{"compound": "monoclinic MnF3·3H2O", "space_group": "P21/c", "method": "r²SCAN+U+rVV10", "effective density of states in the valence band at 300 K [per cm³]": 1.1e+21, "E(VB) − E(VB−1) in the spin channel of the valence-band maximum [eV]": 0.00, "absolute energy difference between the majority- and minority-spin VBMs [eV]": 1.71}
{"compound": "triclinic ScAg2SrF8", "space_group": "P-1", "method": "DFT (r2SCAN)", "net magnetic moment μ [μ_B/atom]": 0.00}
{"compound": "monoclinic SnGaInAu3", "space_group": "P21/m", "method": "DFT (r2SCAN)", "free-carrier plasma frequency [eV]": 6.34, "root-mean-square Fermi velocity [×10⁵ m/s]": 10.1, "bulk resistivity × electron mean free path [×10⁻¹⁶ Ω m²]": 13.1, "plasma frequency along the direction where it is lowest [eV]": 5.98, "plasma frequency along the direction where it is highest [eV]": 6.63, "figure of merit ρλ along the optimal transport axis [×10⁻¹⁶ Ω m²]": 12.0}
{"compound": "BaPd2Sn", "space_group": "Pmmn", "method": "DFT (r2SCAN)", "enthalpy of formation [eV atom⁻¹]": -0.76}